We ran derived from HSE06, and from the study of self-trapping (r2SCAN+rVV10, with the carrier's self-interaction removed), with any spin-orbit correction on orthorhombic Mg3Zn12GeF32 (Cmmm) and found that its theoretical conduction band minimum relative to the small hole polaron level, with any spin-orbit correction to E_g is 1.33 eV. We ran DFT-HSE06 on monoclinic Na6BiTaO8 (P2) and found that its theoretical E_g is 3.61 eV. When cubic NaCu6O8 (Fm-3m) is calculated with DFT-r2SCAN, the ferromagnetic stabilization energy relative to the lowest competing magnetic order is 5 meV per magnetic atom. We ran DFT-HSE06 on orthorhombic Sr3WN4 (Pmn2_1) and found that its theoretical smallest direct gap is 3.32 eV.